Computed values

[r2SCAN on HSE06 geometries] m-HfO2, La replacing Hf neighboring Zr replacing Hf (LaHf–ZrHf), charge +1, spin 1, about C1 symmetry, nucleus: Hf with 7 O at 2.02 to 2.45 Å, 5.06 Å from the atom with the most spin: net spin within the atom's Voronoi cell = -0.012 electrons
[r2SCAN ΔSCF] junction of amorphous HfO2 and amorphous SiO2 between TiN(001) slabs with its oxygen content raised by 1.7 atoms per square nanometer, N atom (bonded to 6 Ti at 2.09 to 2.13 Å; 3.5 Å from the defect's centre; 2.1 Å into the electrode from the electrode's outer plane against the amorphous HfO2) at interstitial H (3.2 Å into the electrode from the electrode's outer plane against the amorphous HfO2) in a stack (remark: atoms' shifts narrowly missed their lab check; one small model of the interface; the stack has a lower, rebuilt form): N 1s core-electron binding energy (CEBE) from the Fermi level, with one-line calibration to experiment = 397.23 eV, EB(N 1s) − mean EB(N 1s, defect-free electrode interior) = 0.05 eV
[r2SCAN+rVV10] EtOH adsorbed on GaAs(100)-(2×2), ending in As-S pairs, adsorbed without dissociation, 0.78/nm²: total Bader charge summed over the adsorbate atoms, net of nuclear charge = -0.01 e, change in vacuum level on adsorption = -0.36 eV
[a collision-limit estimate on ωB97M-V//PBE0-D3(BJ)] gas-phase reaction Sr(Me-amd)2 → Sr(Me-amd) + Me-amd, Me-amd: N,N'-dimethylacetamidinato (remark: not checked against measurements): log10 of an upper bound on the high-pressure rate constant in s⁻¹ at 200 °C = -23.7, log10 of an upper bound on the high-pressure rate constant in s⁻¹ at 300 °C = -15.9, log10 of an upper bound on the high-pressure rate constant in s⁻¹ at 400 °C = -10.5